Simulation summary

α-alumina in R-3c, yttrium replacing aluminum next to zirconium replacing aluminum, charge -1, spin 1, about C1 symmetry, nucleus: Al with 6 O at 1.84 to 2.02 Å, 3.55 Å from the atom with the most spin | HSE06 hybrid DFT (remark: the isotropic part lacks core polarization) | smallest-magnitude principal value of the ²⁷Al hyperfine tensor: 9.52 MHz | intermediate-magnitude principal value of the ²⁷Al hyperfine tensor: 9.68 MHz | largest-magnitude principal value of the ²⁷Al hyperfine tensor: 11.5 MHz